formula; space group; system; method; remark; result
Zr₃AlC₂ MAX phase; -; point defect Pd_Al, 1 of 6 replaced; r2SCAN+rVV10; -; substitution energy 0.11 eV
C14 Mg₂Lu; P6₃/mmc; -; PET-OMAD-S (machine-learned potential); -; formation energy -0.02 eV/atom
KMnSbI₆; P312; (112̄0)-oriented surface, film 7.6 angstroms in thickness; DFT (PBEsol); -; electron affinity 4.10 eV
Ga₂AsBi; I4̄2d; (110)-oriented surface, film 10.6 angstroms in thickness; EV93; -; ionization potential 4.09 eV
ScInSe2; R-3m; -; hybrid DFT (HSE06); -; "lattice constant a 3.924 Å; lattice constant c 23.07 Å; density 5.145 g/cm³; mean distance to the nearest neighbour 2.856 Å; mean distance from In to its 6 nearest neighbours 3.251 Å"
tungsten hemiboride (W₂B); I4/mcm; -; hybrid DFT (HSE06); -; density of states within about 0.4 eV of the Fermi level 0.413 states/eV per atom
Mo5B3; Fmmm; -; DFT (r2SCAN); -; "lattice constant a 8.316 Å; lattice constant b 8.322 Å; lattice constant c 10.86 Å"
BaLaAl₂O₆; Fm3̄m; point defect V_La⁰, 40-atom supercell; r2SCAN+D3(BJ)-ATM; -; density of states within about 0.4 eV of the Fermi level 0.743 states/eV per atom
HfTaGe; I4/mmm; -; DFT (PBEsol); -; "density of states within about 0.2 eV of the Fermi level 0.425 states/eV per atom; shear modulus (Hill average) 68.92 GPa; Young's modulus (Hill average) 182.0 GPa; elastic constant C11 214.9 GPa; elastic constant C12 184.8 GPa; elastic constant C13 96.57 GPa"
tin monoarsenide (SnAs); P6₃/mmc; (101̄0)-oriented surface, film 6.9 angstroms in thickness; hybrid DFT (HSE06); doubtful: it includes the strain energy of another functional's geometry; surface energy 0.48 J/m2
copper bismuthate (Bi₂CuO₄); P4/ncc; point defect Ni_Bi, 1 of 8 replaced; DFT (r2SCAN); "not the ground state; doubtful"; substitution energy 1.77 eV
Y₃PtIn₃Sn₂; P6̄2m; (101̄0)-oriented surface, film 6.5 angstroms in thickness; hybrid DFT (HSE06); -; computed band gap 0.00 eV
Cd₈Hg₂TeS₃Se₆; Pm; -; Stillinger-Weber (force field); -; volume 27.5 Å³/atom
Sr₂CuSi; R3m; (112̄0)-oriented surface, film 4.2 angstroms in thickness; r2SCAN+SOC; -; work function 2.69 eV
MgPt₅Zn₄; P4/mmm; -; DFT (PBEsol); without LO-TO splitting; highest zone-center phonon 302 cm-1
Ru2CoAl2; I4/mmm; (001) surface, 7.0 Å film; DFT (LDA); -; "density of states within about 0.2 eV of the Fermi level 1.053 states/eV per atom; spin polarisation near the Fermi level -25.37 %; largest spin moment on one atom 1.713 μB; magnetocrystalline anisotropy (positive for an easy axis) 0.066 meV/atom; magnetocrystalline anisotropy per area of the film (positive for an easy axis) 0.576 mJ/m²; orbital moment of the most magnetic element 0.108 μB"
CdZn₂S₃; R3m; -; r2SCAN+D4; -; volume 21.2 Å³/atom
Hg₃Zn₅FeSe₉; Cm; dopants close together; hybrid DFT (HSE06); -; "computed gap between filled and empty levels 0.809 eV; net spin moment of the cell 8 μB; largest spin moment on one atom 3.591 μB"
CaScZnGa; F4̄3m; (110)-oriented surface, film 4.9 angstroms in thickness; r2SCAN+SOC; -; work function 2.78 eV
W₁₀GeSi₅; C2; point defect Cu_Si (next to 2 Ge and 8 W), 1 of 10 replaced; DFT (r2SCAN); -; "lattice constant a 10.86 Å; lattice constant b 9.672 Å; lattice constant c 4.938 Å; mean distance from the doped site to its 10 nearest neighbours 2.596 Å; change in volume per atom 0.033 %"
Ag₂Cu₂In; R3̄m; (112̄0)-oriented surface, film 10.1 angstroms in thickness; DFT (r2SCAN); -; density of states within about 0.2 eV of the Fermi level 0.365 states/eV per atom
Pb₂SnS₂Te; P3̄m1; (112̄0)-oriented surface, film 4.3 angstroms in thickness; DFT (PBEsol); -; ionization potential 4.78 eV
Ti₃WIr₂; P4/mmm; (110)-oriented surface, film 8.8 angstroms in thickness; DFT (r2SCAN); -; density of states within about 0.2 eV of the Fermi level 0.827 states/eV per atom
Y6MnSn2; P-62m; (10-10) surface, 14.0 Å film; DFT (PBEsol); -; "density of states within about 0.2 eV of the Fermi level 0.924 states/eV per atom; largest spin moment on one atom 2.512 μB"